First-principles data

When gas-phase cleavage of the parent ion SnH$_{2}$F$_{2}$⁺ into the fragment ion SnH$_{2}$F⁺ and atomic F is calculated with ωB97M-V//ωB97X-D3(BJ) (remark: not checked against measurements), the 0 K dissociation energy is 1.32 eV.
When gas-phase fragmentation of the WCl$_{5}$(NCO)⁻ anion to WCl$_{4}$(NCO)⁻ and atomic chlorine is calculated with ωB97M-V//ωB97X-D3(BJ) (remark: not checked against measurements; far from the other functionals), the 0 K dissociation energy is 2.81 eV.
When the dissociation of gaseous GeCl(NH$_{2}$)$_{2}$⁻ into GeCl(NH$_{2}$) and NH$_{2}$⁻ is calculated with ωB97M-V//ωB97X-D3(BJ) (remark: not checked against measurements), the 0 K dissociation energy is 3.20 eV.
When the gas-phase dissociation ScCl2(OMe)⁺ → ScCl2⁺ + OCH3 is calculated with ωB97M-V//ωB97X-D3(BJ) (remark: not checked against measurements), the 0 K dissociation energy is 2.06 eV.
We ran ωB97M-V//ωB97X-D3(BJ) on the gas-phase dissociation TaCl(OH)⁻ → TaCl⁻ + OH (remark: not checked against measurements; includes a large, rough spin-orbit shift; a ground state's spin is unsure) and found that its 0 K dissociation energy is 5.53 eV.
When the gas-phase dissociation SiH2(OSiMe3)⁺ → SiH2 + OSiMe3⁺ (rearranged) is calculated with ωB97M-V//ωB97X-D3(BJ) (remark: not checked against measurements), the 0 K dissociation energy is 3.75 eV.
When the gas-phase dissociation Mo(MeCp)(CO)⁺ → Mo(CO)⁺ + MeCp is calculated with ωB97M-V//ωB97X-D3(BJ) (remark: not checked against measurements), the 0 K dissociation energy is 4.01 eV.
We ran ωB97M-V//ωB97X-D3(BJ) on loss of NC$_{4}$H$_{8}$ from gas-phase ZnCl(NC$_{4}$H$_{8}$)⁺ to form ZnCl⁺ (ligand: pyrrolidino) (remark: not checked against measurements) and found that its 0 K dissociation energy is 4.09 eV.
When loss of O⁻ from gaseous PtOBr⁻ to give PtBr is calculated with ωB97M-V//ωB97X-D3(BJ) (remark: not checked against measurements; unsure, as CCSD(T) disagrees), the 0 K dissociation energy is 5.63 eV.
When the gas-phase dissociation TaCl4(dmae)⁻ → TaCl4 + dmae⁻ (dmae: 2-dimethylaminoethoxo) is calculated with ωB97M-V//ωB97X-D3(BJ) (remark: not checked against measurements), the 0 K dissociation energy is 5.21 eV.
We ran ωB97M-V//ωB97X-D3(BJ) on the gas-phase dissociation tBuSH⁺ → StBu + H⁺ (parent molecule: tert-butanethiol) (remark: not checked against measurements) and found that its 0 K dissociation energy is 8.26 eV.
We ran ωB97M-V//ωB97X-D3(BJ) on the gas-phase dissociation OsI3⁻ → OsI2⁻ + I (remark: not checked against measurements) and found that its 0 K dissociation energy is 2.30 eV.
When loss of CO⁺ from gaseous Fe(CO)$_{3}$(OH$_{2}$)⁺ to leave neutral Fe(CO)$_{2}$(OH$_{2}$) is calculated with ωB97M-V//ωB97X-D3(BJ) (remark: not checked against measurements; a ground state's spin is unsure; spin-contaminated), the 0 K dissociation energy is 9.43 eV.
When the gas-phase dissociation RhCp(PF3)⁻ → Rh(PF3)⁻ + Cp is calculated with ωB97M-V//ωB97X-D3(BJ) (remark: not checked against measurements), the 0 K dissociation energy is 3.42 eV.
When the gas-phase dissociation V(NEtMe)4⁺ → V(NEtMe)3⁺ (rearranged) + NEtMe is calculated with ωB97M-V//ωB97X-D3(BJ) (remark: not checked against measurements), the 0 K dissociation energy is 2.67 eV.
We ran ωB97M-V//ωB97X-D3(BJ) on the gas-phase dissociation MnI2⁻ → MnI⁻ + I (remark: not checked against measurements) and found that its 0 K dissociation energy is 3.37 eV.
We ran ωB97M-V//ωB97X-D3(BJ) on gas-phase fragmentation of the SbH$_{2}$Cl⁻ anion to SbHCl⁻ and atomic hydrogen (remark: not checked against measurements) and found that its 0 K dissociation energy is 1.98 eV.
We ran ωB97M-V//ωB97X-D3(BJ) on the gas-phase dissociation BF2Br⁺ → BF2 + Br⁺ (remark: not checked against measurements) and found that its 0 K dissociation energy is 4.78 eV.
We ran ωB97M-V//ωB97X-D3(BJ) on the Hf(NH$_{2}$) + Cl⁺ dissociation channel of isolated HfCl(NH$_{2}$)⁺ (remark: not checked against measurements) and found that its 0 K dissociation energy is 11.21 eV.
When the unimolecular decomposition of gaseous Ag(C$_{2}$H$_{4}$)⁺ to C$_{2}$H$_{4}$⁺ and atomic silver is calculated with ωB97M-V//ωB97X-D3(BJ) (remark: not checked against measurements), the 0 K dissociation energy is 4.46 eV.
We ran ωB97M-V//ωB97X-D3(BJ) on gas-phase cleavage of the parent ion MoSCl$_{3}$⁺ into the fragment ion MoSCl$_{2}$⁺ and atomic Cl (remark: not checked against measurements) and found that its 0 K dissociation energy is 3.73 eV.
We ran ωB97M-V//ωB97X-D3(BJ) on the gas-phase dissociation Ir(C2H4)(CO)⁺ → Ir(CO) + C2H4⁺ (remark: not checked against measurements) and found that its 0 K dissociation energy is 4.14 eV.
We ran ωB97M-V//ωB97X-D3(BJ) on the gas-phase dissociation ScCl3(CO)⁺ → ScCl2(CO)⁺ + Cl (remark: not checked against measurements) and found that its 0 K dissociation energy is 1.29 eV.
We ran ωB97M-V//ωB97X-D3(BJ) on loss of CO⁺ from gaseous W(CO)$_{2}$(NO)⁺ to leave neutral W(CO)(NO) (remark: not checked against measurements) and found that its 0 K dissociation energy is 9.27 eV.
We ran ωB97M-V//ωB97X-D3(BJ) on the gas-phase dissociation InCl3(NHMe2)⁺ (in loosely held pieces) → InCl3 + HNMe2⁺ (remark: not checked against measurements) and found that its 0 K dissociation energy is 0.49 eV.
When the gas-phase dissociation InMe2(NSi2H6)⁺ → InMe(NSi2H6) + CH3⁺ is calculated with ωB97M-V//ωB97X-D3(BJ) (remark: not checked against measurements), the 0 K dissociation energy is 4.25 eV.
We ran ωB97M-V//ωB97X-D3(BJ) on the gas-phase dissociation TaCl5(PH3)⁺ (in loosely held pieces) → TaCl4(PH3) + Cl⁺ (remark: not checked against measurements; DFT may falsely share the charge between the ion's pieces) and found that its 0 K dissociation energy is 7.12 eV.
We ran ωB97M-V//ωB97X-D3(BJ) on the gas-phase dissociation Zr(CH2Ph)Cl3⁺ (rearranged) → ZrCl3⁺ + CH2Ph (remark: not checked against measurements) and found that its 0 K dissociation energy is 3.03 eV.
When the gas-phase reaction MoH(CO)₅⁻ → Mo(CO)₅ + H⁻ is calculated with ωB97M-V//ωB97X-D3(BJ) (remark: not checked against measurements), the 0 K dissociation energy is 3.87 eV.
We ran ωB97M-V//ωB97X-D3(BJ) on loss of OH⁺ from gaseous HfCl(OH)⁺ to leave neutral HfCl (remark: not checked against measurements) and found that its 0 K dissociation energy is 11.56 eV.
We ran ωB97M-V//ωB97X-D3(BJ) on the gas-phase dissociation CH2=CMeCOOMe⁻ → CH3OCO + CH3CCH2⁻ (parent molecule: methyl methacrylate) (remark: not checked against measurements; the ion is at best metastable) and found that its 0 K dissociation energy is 3.59 eV.
When the gas-phase dissociation SbMe2(NHMe)⁻ → SbMe2 + NHMe⁻ is calculated with ωB97M-V//ωB97X-D3(BJ) (remark: not checked against measurements; the ion is at best metastable), the 0 K dissociation energy is 1.37 eV.